First-principles data

When the recoil ejection of TiO from the surface of initially bare TiN(100), with N replaced by O at 11.2 per nm² (kick along the outward normal to the group TiO as a whole with ligands that it shared with its neighbours, which has 4 Ti-O and 3 O-Ti bonds to the surface and whose Ti lies 0.88 Å below the highest atom, 0.71 nm² cell at 0 K, one trajectory after a recoil of 7.328 eV, the departing fragment being the kicked atoms with any ligands that hung on them, less any that have broken away) is calculated with r²SCAN molecular dynamics, the Δz(t = 12.82 fs) of the outgoing fragment is 0.58 angstrom, the Δz(t = 25.28 fs) of the outgoing fragment is 1.06 angstrom, the Δz(t = 41.71 fs) of the outgoing fragment is 1.56 angstrom, the Δz(t = 63.97 fs) of the outgoing fragment is 2.04 angstrom, the Δz(t = 111.15 fs) of the outgoing fragment is 2.52 angstrom and the Δz(t = 167.29 fs) of the outgoing fragment is 3.01 angstrom.
We ran HISS on O_i in a-In-Ga-Zn-O (In:Ga:Zn = 1:2:1) (at a site where it rests at charge 0 as a peroxide ion, with O bonded to In at 2.11 Å, Zn at 2.11 Å, and O bonded to Ga at 1.85 Å, In at 2.32 Å) (remark: a learned potential made the glass; not checked against measurements, and a related check on crystals missed; a single hole may be bound too weakly; one site in one model) and found that its ε(-/2-) − E$_{v}$ is 1.82 eV.
We ran r²SCAN+rVV10 on initially bare α-Al2O3(1-102), after replacing 0.8 O per nm² by S (1.22 nm² cell) and found that its mean net atomic charge (Bader) before modification, surface Al that gains 1 added S neighbours is 2.58 e, its mean Bader charge of surface Al bonded to 1 added S, after modification is 2.53 e, its ⟨d(Al–O)⟩ of the intact back bonds before modification for surface Al bonded to 1 of the added S atoms is 1.887 angstrom and its post-modification average Al–O back-bond distance (unbroken bonds) at surface Al sites with 1 added S is 1.894 angstrom.
We ran r²SCAN+rVV10//rev-vdW-DF2 on SiH$_{2}$Cl$_{2}$ on Ni-terminated δ-Ni$_{2}$Si(100) (b < a < c setting) with 5.7 Cl nm⁻² preadsorbed (1.05 nm² cell) (remark: the same calculation in rev-vdW-DF2 missed its lab check on clean surfaces; the layer rearranges into a higher form than its reference, and a lower one may exist) and found that its adsorbate binding energy (negative = attractive) is -1.61 eV.
We ran r²SCAN+rVV10 on the band of the N-H stretch of weakly hydrogen-bonded NH bonded to Al and Si (one mode per cell) at the reacting site after the step N-H* + SiMe3(NMe2) → N-SiMe3* + HNMe2 on AlN(10$\bar{1}$0) surface with each top-layer Al capped by one NH$_{2}$ and each top-layer N by one H (0.9 nm² cell) (remark: not checked against measurements; the product may have lower forms) and found that its integrated IR absorption intensity per cell, polarised along the surface normal is 0.8 km/mol.
When a self-supporting film (orientation (101), thickness 1.17 nm) of tetragonal SiTa$_{2}$ in I4/mcm, #140 (18 atomic layers, both faces Ta-terminated and cut 0.34 Å above the next Si layer, 300 K, current along [010]) is calculated with PBEsol on rescaled r²SCAN geometries (remark: not checked against measurements), the ballistic conductance per unit width for a Fermi level shift of -0.2 eV is 4.69 G₀/nm, the ballistic conductance per unit width for a Fermi level shift of -0.1 eV is 4.54 G₀/nm, the ballistic conductance per unit width for a Fermi level shift of +0.1 eV is 4.30 G₀/nm and the ballistic conductance per unit width for a Fermi level shift of +0.2 eV is 4.49 G₀/nm.
When a nitrogen interstitial in cubic ordered Mg$_{0.25}$Zn$_{0.75}$Se in P$\bar{4}$3m, #215 (an ordered alloy) is calculated with DD-RSH-CAM (remark: a lower state may be missing; this method missed its lab check on levels), the ZPL for capture of a valence-band hole (initial charge state -1) is 2.28 eV, the relaxation energy E$_{rel}$ (hole capture, initial charge -1) is 1.09 eV, the average vibrational quantum for hole capture by a center of charge -1 is 31 meV, the classical nonradiative hole-trapping barrier (defect charge -1 before capture) is 0.32 eV, the PL band maximum ħω_max for radiative capture of a VBM hole in charge state -1 is 1.18 eV and the spectral width of the emission at T = 300 K (h⁺ capture, initial q = -1) is 0.59 eV.
We ran RPBE ΔSCF on r²SCAN+rVV10 geometries on a surface Ru atom (bonded to 9 Ru, and to N of the adsorbate; 0.1 Å above the adsorbate-free surface's top heavy atom) beside intact adsorbed (3-aminopropyl)triethoxysilane on bare Ru(0001) (coverage 0.63 per nm²) (remark: its lab check passed, but had no case like this) and found that its Ru 3d5/2 BE (vs. E$_{F}$, one-point calibration to experiment) is 279.81 eV and its Ru 3d5/2 core-level shift with respect to the substrate line is -0.19 eV.
We ran r²SCAN+rVV10 on an isolated GaN(0001) slab of 7 cation planes built from the P6_3mc wurtzite phase (2×2 cell, with 3 × (OH⁻ added on the positive face and H⁺ added on the negative face), doped with 1 Sc for Ga per 35 Å² cell, dopants in the middle layers) (remark: not checked against measurements) and found that its solution energy (taking up rock-salt ScN and giving off wurtzite GaN) is 1.225 eV per Sc.
We ran ωB97M-V/SMD//B3LYP-D4 on the intermediate in the aqueous oxidation of the Si-Ge bond of Si(OH)-Ge at a corner of a ten-atom cage cut from silicon and capped with H, as on a (111) face, with Si elsewhere (a cluster model of SiGe) by peracetic acid (3 further explicit waters, etchant at 1 mol/L, multistep oxidation; at this point: adduct) and found that its Si–Ge(leaving group) Wiberg bond index is 0.71, its net atomic charge of the silicon centre from intrinsic atomic orbitals is 0.78 e and its leaving Ge atom charge (IAO) is -0.14 e.
When an iron interstitial in orthorhombic N$_{5}$Ta$_{3}$ in Cmcm, #63 is calculated with DD-RSH-CAM (remark: this charge state isn't settled), the nearest-neighbor Fe-N distance (charge state +3) is 2.16 angstrom and the nearest-neighbor Fe-N distance (charge state +2) is 2.24 angstrom.
We ran ωB97M-V//ωB97X-D3(BJ) on gaseous Sc(NH2)(NEtMe) (name: amido(ethylmethylamido)scandium) (remark: not checked against measurements) and found that its adiabatic ionisation energy to the rearranged cation is 5.22 eV.
When the band of the antisymmetric Hf-O stretch of OH bonded to two Hf (mixed with the symmetric Hf-O stretch of OH bonded to two Hf; bend of OH bonded to two Hf; 4 modes per cell) on HfO$_{2}$(001) (monoclinic, hydroxylated, 7.6 bridging OH/nm²) (1.1 nm² cell) is calculated with HSE06-D3(BJ), the avg. bond length (stretching bonds) is 2.150 angstrom.
We ran PBEsol on Na and Ga co-doped wurtzite ZnO (4.17% and 4.17% of cation sites, respectively) (stress-free, one quasi-random Zn44Na2Ga2O48 cell, lowest unconstrained path found for polarization reversal in 48 formula units) (remark: not checked against measurements) and found that its polarization reversal barrier is 52.6 meV per formula unit.
We ran r²SCAN with half a core hole on an O atom (neighbours Zn at 1.94 Å (which has 5 O), In at 2.17 Å (6 O), In at 2.18 Å (6 O), In at 2.38 Å (6 O)) in amorphous mixed oxide of indium, gallium and zinc in the atomic proportions 10:1:1 (defect-free, quenched sample 5, 1 eV broadening, energy scale calibrated to ZnO's measured peak) (remark: not checked against measurements; a learned potential made the glass) and found that its peak absorption cross section at the oxygen K edge (1st peak out of 3) is 0.86 Mb, its cross section at the 2nd of 3 maxima in the O K-edge NEXAFS is 1.11 Mb and its O K-edge NEXAFS cross section at the 3rd of 3 maxima is 0.97 Mb.
When orthorhombic InLu$_{2}$Ni$_{2}$ in Cmmm, #65 (with the a axis shorter than b) is calculated with RPBE (remark: not checked against measurements), the combined area of the spin-up and spin-down Fermi surfaces is 22.5 Å⁻², the mean Fermi velocity v$_{F}$ is 5.65 ×10⁵ m/s and the DOS at E$_{F}$ is 0.545 states/(eV atom).
We ran optB88-vdW//rev-vdW-DF2 on the reaction Al(CH3)2* + RuCl2(CO)3* → Al(CH3)2Cl* + RuCl(CO)3* on Al/Ru-terminated RuAl(110) (remark: the same calculation in rev-vdW-DF2 missed its lab check; the saddle is only one stage's, and another may be higher; the barrier may be too low, as DFT didn't follow the whole path; the barrier may be far too high, as the path may not begin at the reactant's lowest pose; DFT didn't follow the whole path) and found that its ΔE‡ from the separately adsorbed reactants is 2.26 eV.
When cleavage fracture along a (111) sheet of H_i defects in cubic C in Fd$\bar{3}$m, #227 (9.12 H per nm² or 1 per 2 primitive cells of the plane, neutral cell, cut between atomic planes 1.54 Å apart) is calculated with HSE06 on r²SCAN geometries (remark: not checked against measurements; may depend on the slab's thickness; the guests' form in the crystal is probably only metastable; less certain, as the guest may lift the face's reconstruction), the segregation energy per H atom from the bulk to the relaxed fracture surface (negative for an embrittler) is -5.36 eV, the relative change in relaxed cleavage energy compared with the pristine crystal is -95.2 % and the relaxed cleavage energy (sum over both faces) is 0.398 J m⁻².
When the reaction Hf* + 4 F* + 4 HCOOH(g) → Hf vacancy + Hf(HCOO)4(g) + 4 HF(g) at a top Hf atom (originally bonded to 6 F) on HfOF$_{2}$ in the amorphous phase (1.39 nm² cell) is calculated with rev-vdW-DF2//r²SCAN+rVV10 (remark: r2SCAN+rVV10 missed its lab check on which materials etch; one site of one small amorphous model), the overall reaction energy per removed atom is 3.17 eV.
We ran optB88-vdW//rev-vdW-DF2 on a Si$_{2}$H$_{6}$ surface species on the silicon termination of C54-TiSi$_{2}$(111) with C$_{6}$H$_{6}$ preadsorbed at an areal density of 1.7 nm⁻² (1.82 nm² cell) (remark: the same calculation in rev-vdW-DF2 missed its lab check on clean surfaces; an adsorbed state may be short-lived; it may split as it lands) and found that its adsorbate binding energy (negative = attractive) is -0.69 eV.
We ran r²SCAN+rVV10 on (Na, Nb) co-substituted perovskite SrTiO$_{3}$ (1 Na on Sr sites and 1 Nb on Ti sites per 8 formula units) (one quasi-random cell, stress-free, space group Cm) (remark: not checked against measurements) and found that its Na-site ECoN is 10.4, its Δr$_{max}$(Na) from the ideal site is 0.17 angstrom, its ⟨Ti–X⟩ bond length is 1.947 angstrom, its shortest bond distance involving titanium is 1.862 angstrom, its Ti-site ECoN is 5.8 and its Δr$_{max}$(Ti) from the ideal site is 0.13 angstrom.
When the reactant complex of the gas-phase reaction MoO2Br2 + Si(OH)3(Si(OH)3) → MoO2(Si(OH)3)Br + SiBr(OH)3 (singlet; second reactant: a molecular model of an oxygen vacancy, which is an Si-Si bond; surface modeled: silica) is calculated with ωB97X-D3(BJ), the Si–Br separation for the bond created by the reaction is 3.31 angstrom and the Mayer bond order (MBO) of the Si–Br bond created during the reaction is 0.05.
We ran harmonic transition-state theory on rev-vdW-DF2 on the reaction Co(tmeda)Cl2* → Co(tmeda)Cl* + Cl* on Si-terminated CoSi2(111) precovered with 6.1 Co per nm² (1.49 nm² cell, tmeda: tetramethylethylenediamine) (remark: this method missed its lab check on clean surfaces' barriers; the saddle has no imaginary mode on a rigid slab; may be too fast, as any rise to the separated fragments isn't counted) and found that its log10 γ at 300 °C, γ = reaction probability per gas-surface collision is 0.0.
When the band of the Mo-Cl stretch of Cl bonded to Mo (one mode per cell) at the reacting site before the step MoO2Cl* → MoO2* + Cl* (earlier: MoO2Cl2 dissociates at its bond to Cl) on bare iridium (111) substrate (1.0 nm² cell) is calculated with r²SCAN+rVV10 (remark: not checked against measurements), the integrated IR absorption intensity per cell, polarised along the surface normal is 49 km/mol.